Simulation summary

aluminum sulfide (space group Cc) by HSE06 → theoretical min. direct gap 4.06 eV [experimental value: Al2S3 (α, P61): band gap = 4.1 eV (300 K)]
Ga4Mg4Y3 (space group Immm) by PBE → E_form -0.4 eV per atom
manganite (manganese oxyhydroxide) by PBE → E_form -1.4 eV per atom [experimental value: formation enthalpy = -577 kJ/mol (monoclinic, 298 K)]
Rb2SnO3 (space group Cmcm) by r2SCANh → theoretical band gap 3.9 eV